Within HSE06 ΔSCF on r²SCAN+rVV10 geometries, a surface Si atom (bonded to 3 Si, and to Cl of the adsorbate; 0.5 Å below the adsorbate-free surface's top heavy atom) beside intact adsorbed SiMe3Cl on p(2×2) asymmetric-dimer reconstruction of clean Si(100) (coverage 0.85 per nm²) (remark: its lab check passed, but had no case like this; at best metastable, as a reacted form is lower) is found to have a Si 2p3/2 binding energy (referenced to the vacuum level of the adsorbate-free surface, calibrated to one measured line) of 105.21 eV and a silicon 2p3/2 core-electron binding energy shift (ΔCEBE) from the same level in the substrate of 0.91 eV.